Calculated properties

Task: estimate the PET-MAD-S 1.6 (machine-learned potential) result for Zn2SSe (P3m1).
Answer: volume per atom 21.2 Å³ per atom

Task: estimate the PBEsol result for monoclinic ScAlSi₂O₇ (C2, No. 5).
Answer: average Al-site bond length (6 nearest neighbors) 1.927 Å